## bare (100) face of TiN, MoCl5 adsorbed on a full inhibitor layer of hexanethiol (bound by HexSH → C6H13S* + ½ H2; 5.6 per nm²), less one molecule per cell,, 1.78 nm² cell, gas at 10 Pa
transition-state theory on rev-vdW-DF2//r2SCAN+rVV10 results
remark: not checked against measurements; the adsorbed precursor is ionized, so this holds only at about one per cell; with estimated vibrations
log10 of the equilibrium fractional coverage by the intact molecule, ignoring reactions (400 °C): -6.8

## the reaction CH4* → CH3* + H* on Al/Ni-terminated NiAl(110) precovered with 5.3 CH3 per nm², 0.94 nm² cell
rev-vdW-DF2 results
remark: not checked against measurements
reaction energy (each species adsorbed separately): 0.54 eV

## bare monoclinic ZrO2(-111), ordered monolayer of the amine C18H39N (R-NH2 → RNH2*, R = octadecyl)
rev-vdW-DF2 results
remark: this kind of calculation missed its lab check
packing density with the lowest energy per molecule (out of 2.25 and 4.51): 2.25 molecules/nm²

## the gas-phase reaction ZrF4 → ZrF3 + F
RPBE//PBE0-D3(BJ) results
remark: not checked against measurements
reaction enthalpy at 298 K: 637.9 kJ/mol

## aqueous reaction H2O + H6O5Si3 (SMILES O[Si]1(O)O[SiH2]O[SiH2]O1) → Si(OH)3(OSiH2OSiH2OH), undissociated molecules at 1 mol/L in pure water, no explicit solvent
DLPNO-CCSD(T)/CBS//B3LYP-D4 plus ωB97M-V/SMD solvation results
remark: checked against only a few measurements
Gibbs energy of reaction at 25 °C: 15.5 kJ/mol

## amorphous multicomponent oxide with In, Ga and Zn cations in a mole ratio of 1:4:1, O atom (bonded to 2 Ga and 2 Zn at 1.93 to 2.10 Å), defect-free, quenched sample 2
r²SCAN results
remark: such values missed their lab check; a learned potential made the glass
quadrupole coupling C_Q of ¹⁷O: -2.64 MHz
field-gradient asymmetry η: 0.41

## polar orthorhombic ZrO2 (space group 29) with cation-site Sc at 18.8% and compensating O vacancies on 4.69% of the O sublattice, stress-free, one quasi-random Zr26Sc6O61 cell, uniform polarization reversal with oxygen crossing the cation planes, through Pbcm
r2SCAN+rVV10 results
remark: a more distorted form of the stress-free polar phase is lower
volume per cation site (at the transition state): 33.15 Å³
calculated band gap (at the transition state): 3.50 eV

## N diffusion toward the bulk at the Ta(110) surface, 1.6 N atoms/nm², from its most stable site up to 2.15 Å deep to that 2.15 to 4.3 Å deep
RPBE on rescaled rev-vdW-DF2 geometries results
overall barrier (without zero-point energy): 1.52 eV

## gas-phase reaction SiH3(OiPr) → SiH3(OH) + propene
transition-state theory on ωB97M-V//PBE0-D3(BJ) results
remark: not checked against measurements
log10 of the high-pressure rate constant in s⁻¹ (200 °C): -14.1
log10 of the high-pressure rate constant in s⁻¹ (300 °C): -9.3
log10 of the high-pressure rate constant in s⁻¹ (400 °C): -5.8

## 4H-SiC(0001), with one H on each top Si atom, after adsorbing 1.0 O per nm², removal of one surface atom as SiO(g), 0.98 nm² cell
HSE06//r2SCAN+rVV10 results
remark: not checked against measurements; an upper bound; on the hexagonally stacked one of this polytype's two terraces
removal energy (at the easiest site found, with any ligands taken from the surface): 6.81 eV

## tin-doped P6₃mc GaN with 1.39% substitution on the gallium sublattice (6.1×10²⁰ dopant atoms/cm³), periodic array of neutral dopants, at the undoped r2SCAN lattice, no spin-orbit coupling
LAK on r2SCAN geometries results
remark: not checked against measurements
dopant scattering potential for electrons (rms matrix element times cell volume, between states 0.40 Å⁻¹ apart and 0.65 eV from the band edge): 180 eV Å³

## zinc-blende gallium arsenide, gallium–arsenic divacancy (Va_Ga–Va_As), charge +1, spin 1/2, about Cs symmetry, nucleus: As with 3 Ga at 2.45 Å, with the most spin
DD-PBE0 on HSE06 geometries results
remark: sensitive to the k-mesh
net spin on the atom (in its Voronoi cell): 0.374 electrons